Computed values

At the HSE06 hybrid DFT level, O on N's site next to Zr on Al's site in wurtzite AlN in P63mc (charge 0, spin 1, about Cs symmetry, nucleus: Zr with 4 N at 2.10 to 2.69 Å and 1 O at 2.21 Å, part of the defect and with the most spin) (remark: hardly checked against measurements for such a metal; the ground state is unsure; the orbital term is left out, and may be large; the isotropic part lacks core polarization) shows an axial hyperfine parameter b of ⁹¹Zr (defined by A∥ = a + 2b) of -7.02 MHz.

At the rev-vdW-DF2 on r2SCAN+rVV10 geometries level, the system of one Ne atom and an unsupported graphene layer with one vacant C site (remark: r2SCAN+rVV10 missed its lab check on the few such cases measured) shows an adsorption energy E_ads in the physisorbed state (negative when bound) of -0.035 eV.

According to r2SCAN meta-GGA, an H atom (neighbours Zn at 1.62 Å (which has 3 O), Ga at 1.70 Å (3 O); nearest O at 2.49 and 2.58 Å; H at 2.08 Å) at an O vacancy holding two H (charge 0; as two H on metals; the missing O was bonded to 2 Ga and 1 Zn; nearest metals Ga at 1.7 Å, Ga at 2.0 Å, Zn at 2.4 Å, Zn at 3.0 Å and Zn at 3.3 Å) in amorphous GaZnO_x (Ga/Zn = 1/1) (remark: such values missed their lab check, which had only other elements; a learned potential made the glass) has a ²H quadrupole coupling constant C_Q of 0.087 MHz and a ηQ of 0.21.

At the DFT (PBEsol) level, the band of the bend of OH bonded to Hf and Si (mixed with the Si-O stretch of OH bonded to Si; bend of OH bonded to Si; 2 modes per cell) at the reacting site before the step Hf-O-H* + Ti(OMe)4 → Hf-O-Ti(OMe)3* + MeOH (earlier: HfCl4 binds at O-H and loses Cl as HCl, then H2O replaces the grafted group's Cl with OH, releasing HCl (three times)) on hydroxylated α-cristobalite SiO2(101) (single silanols, 4.9 OH/nm²) (1.6 nm² surface cell) (remark: not checked against measurements) shows an IIR per cell (E ⊥ surface) of 210 km/mol.

At the rev-vdW-DF2 level, the band of the La-O stretch of OH bonded to two La and Mo (mixed with the antisymmetric La-O stretch of O bonded to three La and Mo; one mode per cell) at the reacting site after the step O-H* + MoO2Cl2 → O-MoO2Cl* + HCl on hydroxyl-covered (0001) facet of hexagonal-phase La2O3 (10.0 OH/nm²) (1.2 nm² surface cell) (remark: such values missed their lab check in r2SCAN+rVV10; one of several forms of this termination; the product may have lower forms) shows a ν̃_harm of 385 1/cm.

According to r2SCAN+rVV10 on rescaled rev-vdW-DF2 geometries, Ir in place of one Si atom 0.4 Å below the Si-terminated NbSi2(10-12) surface (remark: the same calculation in rev-vdW-DF2 missed its lab check on pure metals) has a reaction energy ΔE for host + Ir(s) → Ir-substituted host + Si(s) of 1.13 eV and a segregation energy E_seg with respect to the same type of site at a depth of 4.1 Å (negative if this site is favoured) of -0.41 eV.

At the DD-PBE0 on HSE06 geometries level, gallium on the arsenic site complexed with zinc substituting for gallium in gallium arsenide (charge 0, spin 1/2, about Cs symmetry, nucleus: As with 4 Ga at 2.46 to 2.48 Å, 3.77 Å from the atom with the most spin, mean of 2 alike) (remark: probably depends on the cell's size) shows a quadrupole coupling constant e²qQ/h of ⁷⁵As of 21.5 MHz and a local spin population from Voronoi analysis of 0.028 electrons.

According to RPBE, Ru at the Σ17(410)[001] STGB in fcc Cu (A = 0.79 nm² per solute) (remark: the same calculation in r2SCAN missed its lab check) has a min E_seg vs. substitutional solute in bulk Cu (E_seg < 0: segregation favored) of -0.04 eV.

According to r2SCAN+rVV10, a SnS-type single-layer SnGeSSe (top sublayer Ge + Se, bottom sublayer Sn + S) (with no polar displacement, on its own relaxed lattice) (remark: not checked against measurements) has an energy relative to the polar phase of 99.89 meV per 4-atom cell.

At the RPBE//rev-vdW-DF2 level, the reaction SiH3Cl* → SiH3* + Cl* on Ru/Si-terminated CsCl-type RuSi(110) precovered with 14.4 Si per nm² (0.97 nm² cell) (remark: it binds differently on the clean surface) shows an ETS(covered) − ETS(clean), both relative to the gas phase of 1.12 eV.

According to r2SCAN on r2SCAN+rVV10 geometries, a surface O atom (bonded to 2 Zr, and to Hf of the adsorbate; level with the adsorbate-free surface's top heavy atom; one of 2 alike) beside reacted Hf(NMe2)4 (turned into C8H26HfN4 (with H2 from the slab, on O)) on hydroxylated monoclinic ZrO2(001), with 7.5 bridging OH per nm² (coverage 0.93 per nm²) (remark: other products may be lower) has an initial-state Bader charge of O (no core hole) of -1.29 e, a Q_Bader of O (final state, incl. core-hole charge) of -0.80 e and a range (max − min) of O 1s shifts over like atoms in the initial-state approximation of 0.32 eV.

At the harmonic transition-state theory on rev-vdW-DF2 level, the reaction NH* → H* + N* on Sc/Si-terminated ScSi(010) (axes c < a < b) (remark: this method missed its lab check on barriers) shows a lg(k_rev/s⁻¹) at 300 °C, site-normalised, unit coverages of 1.7.

At the rev-vdW-DF2 level, Fe_Mo–V_Se complex in free-standing monolayer 2H-MoSe2 (remark: its spin or shape changed in this method; a lower bound, as the guest's own compounds aren't counted; not checked against measurements) shows a formation energy of the neutral defect under Mo-rich conditions, with μ_Fe referenced to bcc Fe of 3.25 eV and a formation energy of the neutral defect under Se-rich conditions, with μ_Fe referenced to bcc Fe of 2.33 eV.

At the r2SCAN+rVV10 level, one H2 molecule on free-standing monolayer 1H-MoS2 with two neighbouring S vacancies in the upper face (remark: r2SCAN+rVV10 missed its lab check on the few such cases measured; one such state, which may not be the lowest) shows a dissociative adsorption energy E_ads,diss, referenced to the gas-phase molecule of -0.89 eV.

At the LAK on r2SCAN geometries level, an O atom (bonded to 2 Ga and 1 Zn; 2.96 Å from the defect) at interstitial H (charge -1; as H on metal; nearest metals Zn at 1.6 Å, Zn at 1.8 Å, Zn at 2.6 Å, Ga at 2.9 Å and Ga at 3.4 Å) in amorphous phase of In-Ga-Zn-O with 1:3:6 cation stoichiometry (remark: such values missed their lab check; a learned potential made the glass; usually not the lowest form at this charge; includes a lasting rearrangement of the glass; the sign means little, as η is near 1) shows a ¹⁷O C_Q of 3.67 MHz.

According to r2SCAN+rVV10, the band of the Ge-Si stretch of SiH2 bonded to C and Ge (one mode per cell) at the reacting site after the step SiH3CH3(g) → SiH2CH3* + H* (at two bonded surface atoms (bare Ge and bare Ge)) on H-terminated Si(110) (apart from the reaction site) (1.3 nm² surface cell) (remark: the product may have lower forms) has an average interatomic distance in the bonds that stretch of 2.393 Å and a Cartesian force constant of the bonded pair projected onto the bond axis of 7.9 eV/Å².

At the r2SCAN meta-GGA level, a Zn atom (bonded to 4 O; 3.48 Å from the defect) at interstitial H (charge +1; as a hydroxyl; nearest metals Ga at 2.5 Å, Ga at 2.5 Å, In at 2.8 Å, In at 2.8 Å and Ga at 3.2 Å) in amorphous InGaZnO4 (remark: such values missed their lab check; a learned potential made the glass; includes a lasting rearrangement of the glass) shows a QCC C_Q for Zn-67 of 16.3 MHz and a ηQ of 0.76.

At the G0W0@ωB97X-D3(BJ)//ωB97X-D3(BJ) level, gaseous In(OiPr) (name: isopropoxoindium) (remark: not checked against measurements) shows an EB of occupied level 8 (numbered from the HOMO, degenerate levels grouped) of 15.0 eV, an EB of occupied level 9 (numbered from the HOMO, degenerate levels grouped) of 15.7 eV, an EB of occupied level 10 (numbered from the HOMO, degenerate levels grouped) of 18.7 eV, an EB of occupied level 11 (numbered from the HOMO, degenerate levels grouped) of 22.3 eV, an EB of occupied level 12 (numbered from the HOMO, degenerate levels grouped) of 23.6 eV and an EB of occupied level 13 (numbered from the HOMO, degenerate levels grouped) of 24.3 eV.

According to r2SCAN+rVV10, the band of the wag of NH2 bonded to Hf and Si (the 2nd highest in wavenumber of 3 such; one mode per cell) at the reacting site before the step N-H* + N-HfCl3* → (N)2HfCl2* + HCl (earlier: HfCl4 binds at N-H and loses Cl as HCl) on β-phase Si3N4 (0001) surface with areal densities of 6.0 NH2/nm² and 6.0 NH/nm² (1.5 nm² surface cell) (remark: not checked against measurements) has an IIR per cell (E ⊥ surface) of 37 km/mol.

According to HSE06 + one-dimensional multiphonon theory, substitutional carbon complexed with substitutional carbon in germanium (N↑ − N↓ equivalent to 1 μB at q = -1 and 0 μB at q = -2) (remark: the spin is unsure; the pair isn't bound at some charges; such values missed their lab check badly, and real capture can be far faster) has an electron trapping cross-section at 300 K, direct multiphonon mechanism, trap charge -1 before capture of 1.3e-15 cm², an electron trapping cross-section at 150 K, direct multiphonon mechanism, trap charge -1 before capture of 1.2e-15 cm², an electron trapping cross-section at 450 K, direct multiphonon mechanism, trap charge -1 before capture of 1.2e-15 cm², an electron capture coefficient Cn at 300 K by direct multiphonon capture, initial charge state -1 of 3.3e-08 cm³/s and an activation energy of the electron capture cross-section near 300 K, charge state -1 of 0.00 eV.

At the r2SCAN+rVV10 level, a 6-atom Sn cluster on Ru(0001) covered by a full monolayer of H in fcc hollow sites (adsorbed without reacting with the surface) (remark: this method missed its lab check; a larger cell may hold a lower, longer shape; rests on an intact structure that is metastable against reacting with the surface) shows a flat-lying to heaped or upright conversion energy of 0.64 eV.

According to r2SCAN+rVV10, the reaction AlMe3 → AlMe2* + Me* (dissociative adsorption) on bare WO3(001) in the monoclinic phase (1.08 nm² supercell) (remark: not checked against measurements) has an energy of the product relative to the separated reactants of -0.76 eV.

According to HSE06 on r2SCAN geometries, an O atom (bonded to 4 Zn; 3.89 Å from the defect) at interstitial H (charge -1; as H on metal; nearest metals Zn at 1.7 Å, Zn at 1.7 Å, Ga at 2.9 Å, Zn at 3.2 Å and Zn at 3.2 Å) in amorphous GaZnO_x (Ga/Zn = 1/5) (remark: such values missed their lab check; a learned potential made the glass; usually not the lowest form at this charge) has a ¹⁷O C_Q of -1.78 MHz.

At the r2SCAN ΔSCF on r2SCAN+rVV10 geometries level, a surface Ni atom (bonded to 9 Ni, and to Mo of the adsorbate; level with the adsorbate-free surface's top heavy atom) beside the adsorbed product of the step MoO2Cl2 → MoO2Cl* + Cl* on pristine nickel (111) substrate (coverage = 1.20/nm2) (remark: its lab check passed, but had no case like this; the product may have lower forms; about the mean of a spin-split line) shows a nickel 2p3/2 core-electron binding energy shift (ΔCEBE) from the same level in the substrate of 0.48 eV, an initial-state contribution to the substrate-referenced nickel 2p3/2 binding-energy shift of 0.05 eV and a screening component of the substrate-referenced nickel 2p3/2 binding-energy shift of 0.43 eV.